First-principles data

LaAg8In4 [I4/mcm] | r2SCAN meta-GGA | formation energy from the elements: -0.16 eV/atom
Nb5MoB12 [P6/mmm] | r2SCAN meta-GGA | calculated density: 6.96 g cm⁻³ | cohesive energy of the solid: 6.90 eV/atom | N(EF): 0.378 per eV per atom
Ga3Co3O8 [R-3m, rhombohedral] | r2SCAN meta-GGA | V/N: 10.2 Å^3/atom
CdP2 (cadmium diphosphide) [Cmc2_1, orthorhombic] | r2SCAN+rVV10 | formation energy from the elements: -0.07 eV/atom
V7SbO20 [P1, triclinic] | r2SCAN+rVV10 | calculated density: 3.74 g cm⁻³ | E_compound − E_competing phases: 35 meV/atom | cohesive energy of the solid: 5.72 eV/atom
Nb3C2N [P-3m1, trigonal] | r2SCAN meta-GGA | calculated density: 7.90 g cm⁻³ | E_compound − E_competing phases: 71 meV/atom | cohesive energy of the solid: 7.36 eV/atom | N(EF): 0.38 per eV per atom
Ta2TiB3 [Cmcm, orthorhombic] | r2SCAN+D4 | V/N: 10.9 Å^3/atom
TiBaHO2 [P4/mmm, tetragonal] | r2SCAN meta-GGA | bulk modulus K: 127 GPa
IrGaSe3 [R3m, rhombohedral] | r2SCAN+rVV10 | V/N: 22.2 Å^3/atom
Sn4Sb [P-3m1, trigonal] | r2SCAN meta-GGA | current spin polarization (I_maj − I_min)/(I_maj + I_min): 0.00 % | smallest unscreened plasma frequency for any polarisation direction: 0.90 eV | plasma frequency maximized over polarization directions: 1.02 eV | resistivity × mean free path (ρλ): 242.4 10⁻¹⁶ Ω m² | product of bulk resistivity and mean free path along the most favourable axis: 231.3 10⁻¹⁶ Ω m² | ρλ along the worst axis: 268.0 10⁻¹⁶ Ω m²
AlSc3O [Pm-3m, cubic] | r2SCAN+rVV10 | modulus of elasticity in shear: 72 GPa | E: 178 GPa
GaZn3MgAsSe4 [R3m, rhombohedral], start: r²SCAN, carriers: electrons | G₀W₀@r2SCAN | G0W0 electron effective mass along the lightest direction: 0.11 m_e | me* (G0W0, heaviest direction): 0.17 m_e | assured m*_DOS,e (G₀W₀): 0.12 m_e | electron Fermi-surface complexity factor from one-shot GW: 1 | assured Nv*K* for electrons from one-shot GW: 1
In3TlCd7Rb3Sb13 [Cm, monoclinic] | HSE06 hybrid DFT | theoretical band gap: 0.88 eV
Hf12AlMg3C4N12 [Im-3m, cubic] | r2SCAN meta-GGA | bandwidth of hyperbolic dispersion: 0.00 eV | CIE 1976 a,b chroma: 30 | L* value: 47 | CIE a*: 29 | b* component in CIE L*a*b* color space: 3 | smallest principal plasma frequency ħω_p: 5.04 eV
AlRu2Fe2Si3 [Pn-3m, cubic] | r2SCAN meta-GGA | calculated density: 7.67 g cm⁻³ | cohesive energy of the solid: 5.39 eV/atom | N(EF): 0.183 per eV per atom
MgGeB2O6 [R-3, rhombohedral], temperature: 300 | r2SCAN meta-GGA | phonon thermal conductivity κph in the direction where it is highest, from the Boltzmann equation with r2SCAN at 300 K: 21.78 W/m-K | isotropic average of the lattice thermal conductivity tensor at 300 K without isotopic disorder (phonon Boltzmann equation, r2SCAN meta-GGA): 19.73 W/m-K | Γ_4ph/Γ_total of heat-carrying phonons at 300 K (r2SCAN, BTE): 3.0 % | MFP below which phonons contribute 50% of κ_lat at 300 K (r²SCAN, BTE): 40.3 nm | lattice contribution to the thermal conductivity along a at 300 K (Boltzmann transport, r2SCAN functional): 21.78 W/m-K | b-axis κl at T = 300 K obtained by solving the BTE with the r²SCAN functional: 21.78 W/m-K